First-principles data

Q: What does N12 give for PtCo3Ge2 [P-6m2]?
A: The formation energy is -0.27 eV per atom.

Task: estimate the MACE-MPA-0 (machine-learned potential) result for Rb2PbCd2Se4 [C2/m] (at 6 GPa).
Answer: volume 27.3 Å³ per atom